Simulation summary

crystal & case & theory & remark & result \\
\hline
monolayer MoS₂ supported by a polar CuInP₂Se₆ monolayer & 2×2-on-1×1 heterostructure, misfit strain in the polar layer, its Cu side in contact, its dipole directed toward MoS₂ & HSE06 on r²SCAN+rVV10 geometries & not checked against measurements & valence band maximum relative to the vacuum above (at Γ in the supercell's folded zone) -6.009 eV; layer-resolved VBM weight (layer 1, numbered bottom to top) 100 %; layer-resolved VBM weight (layer 2, numbered bottom to top) 0.00 %; conduction band minimum relative to the vacuum above (at K in the supercell's folded zone) -4.213 eV; layer 1 character of the conduction-band minimum (bottom layer = 1) 0.00 %; layer 2 character of the conduction-band minimum (bottom layer = 1) 100 % \\
bare monoclinic HfO2(-111) & one impact of a neutral 50 eV Ne atom, incident along the normal, aimed at a point 0.1 Å from the highest Hf atom, on a line that passes 1.69 Å from O at the top and 0.10 Å from Hf 0.9 Å below the top, slab at 0 K, at the moment of the greatest force on the projectile & r²SCAN molecular dynamics & the pseudopotentials make the closest collision's repulsion too high; one trajectory, not a mean & force F exerted on the projectile 200.6 eV/Å; nearest-neighbour projectile–Hf separation dNN 1.15 Å; projectile depth d below the host's uppermost atom (d < 0 above it) -0.22 Å; E_kin of the projectile 0.62 eV \\